Calculations on Hf3WC4 in R-3m with PBE yield an energy of formation of -0.8 eV/atom.